Simulation summary

| crystal | symmetry | case | method | result |
|---|---|---|---|---|
| W2VMo | Fm-3m | - | AM05+SOC | DOS near EF (about ±0.2 eV) 0.441 states/eV per atom |
| Zr3C2 | P-3m1 | - | r2SCAN+SOC | DOS near EF (about ±0.2 eV) 0.496 states/eV per atom |
| V3Mo3Si2 | R32 | - | LAK | DOS near EF (about ±0.2 eV) 0.392 states/eV per atom |
| Au2AgPd2Sn | P-4m2 | - | PBEsol | DOS near EF (about ±0.2 eV) 0.342 states/eV per atom; Drude plasma energy ħω_p averaged over directions 4.456 eV; in-plane Drude plasma frequency 4.421 eV; Drude ħω_p (c-axis component) 4.524 eV; mean ρ0 × λ over crystal directions 17.61 10⁻¹⁶ Ω m²; ρ0λ within the basal plane 18.65 10⁻¹⁶ Ω m² |
| AgCuZrMg | No. 216 | - | mBEEF | DOS near EF (about ±0.2 eV) 0.467 states/eV per atom; average Fermi velocity 4.999 10⁵ m/s |
| AuZr | No. 129 | - | r2SCAN | DOS near EF (about ±0.2 eV) 0.505 states/eV per atom; average Fermi velocity 4.912 10⁵ m/s; Drude plasma energy ħω_p averaged over directions 4.488 eV; in-plane Drude plasma frequency 4.709 eV; Drude ħω_p (c-axis component) 4.009 eV; mean ρ0 × λ over crystal directions 13.60 10⁻¹⁶ Ω m² |
| InYSe2 | No. 166 | fixed ScInSe2 cell | LDA | DOS near EF (about ±0.2 eV) 0.089 states/eV per atom |
| La2RhCuC | P4/mmm | - | vdW-DF2 | DOS near EF (about ±0.2 eV) 0.566 states/eV per atom |
| Al2Li2SeTe3 | No. 156 | - | rMS-RPBEl | DOS near EF (about ±0.2 eV) 0.947 states/eV per atom |
| AlGaCa2 | No. 160 | - | rVV10+SOC | DOS near EF (about ±0.2 eV) 0.635 states/eV per atom |
| ReZrSeTe3 | No. 156 | - | HSE06 | DOS near EF (about ±0.2 eV) 0.386 states/eV per atom |
| GaZnAu4Sc2 | No. 123 | fixed Sc2Rh4ZnGa cell | PBEsol | DOS near EF (about ±0.2 eV) 0.414 states/eV per atom |
| CuTiB | No. 63 | - | r2SCAN+SOC | DOS near EF (about ±0.2 eV) 0.328 states/eV per atom |
| Zr2SSe2Te | No. 156 | fixed Ge2SSe2Te cell | optB86b-vdW | DOS near EF (about ±0.2 eV) 0.326 states/eV per atom |
| V2Nb2CN3 | P4mm | on the lattice of Ti2Nb2CN3 | r2SCAN | DOS near EF (about ±0.2 eV) 0.746 states/eV per atom |
| Hf5C | No. 166 | - | LDA | DOS near EF (about ±0.2 eV) 0.960 states/eV per atom |
| TiMo2Al | F-43m | - | MS1 | DOS near EF (about ±0.2 eV) 1.017 states/eV per atom; average Fermi velocity 2.541 10⁵ m/s |
| CaPb2SbBr2Cl | No. 123 | - | r2SCAN | DOS near EF (about ±0.2 eV) 0.119 states/eV per atom |
| InY2 | No. 194 | - | mBEEF | DOS near EF (about ±0.2 eV) 1.311 states/eV per atom |
| Al2CoY | No. 63 | - | LDA | DOS near EF (about ±0.2 eV) 0.782 states/eV per atom |
| In3ZnSr2 | No. 8 | fixed Sr2MgIn3 cell | HSE06 | DOS near EF (about ±0.2 eV) 0.319 states/eV per atom |
| TiZr2Al | No. 123 | fixed MgZr2Ti cell | PBEsol | DOS near EF (about ±0.2 eV) 1.188 states/eV per atom; average Fermi velocity 2.588 10⁵ m/s; Drude plasma energy ħω_p averaged over directions 4.051 eV; in-plane Drude plasma frequency 4.166 eV; Drude ħω_p (c-axis component) 3.812 eV; mean ρ0 × λ over crystal directions 12.26 10⁻¹⁶ Ω m² |
| Sc3MoRu2 | P4/mmm | - | rMS-RPBEl | DOS near EF (about ±0.2 eV) 0.938 states/eV per atom |
| PdV2 | No. 129 | at p = 2 GPa | LDA | DOS near EF (about ±0.2 eV) 0.846 states/eV per atom |
| GaNiSc | No. 194 | - | SG4 | DOS near EF (about ±0.2 eV) 0.502 states/eV per atom |
| HfV3Ru4 | P4/mmm | - | optB88-vdW | DOS near EF (about ±0.2 eV) 1.163 states/eV per atom; DOS spin polarization near EF 42.54 %; maximum site-projected spin moment 1.117 μ_B |
| NiSiP | F-43m | on the lattice of NiAlP | WC | DOS near EF (about ±0.2 eV) 0.582 states/eV per atom; average Fermi velocity 5.277 10⁵ m/s; maximum site-projected spin moment 0.000 μ_B |
| Ga3InAsSb3 | No. 160 | -4.5% biaxial strain in (0001), no Poisson relaxation | PBEsol | DOS near EF (about ±0.2 eV) 0.092 states/eV per atom; elastic strain energy 49.44 meV/atom; mean biaxial stress (tension positive) -6.800 GPa |
| SnBa2Ge | No. 38 | under biaxial strain of +1.5% in the (001) plane | HSEsol | DOS near EF (about ±0.2 eV) 0.262 states/eV per atom; average Fermi velocity 2.872 10⁵ m/s; elastic strain energy 3.258 meV/atom; mean biaxial stress (tension positive) 0.899 GPa |
| AlZr2Mg | No. 123 | - | rVV10 | DOS near EF (about ±0.2 eV) 0.872 states/eV per atom; average Fermi velocity 3.145 10⁵ m/s |
| RuPdGa2 | P4/mmm | - | vdW-DF2 | DOS near EF (about ±0.2 eV) 0.366 states/eV per atom |
| W3Ta | No. 123 | - | r2SCAN+rVV10 | DOS near EF (about ±0.2 eV) 0.352 states/eV per atom; average Fermi velocity 7.833 10⁵ m/s |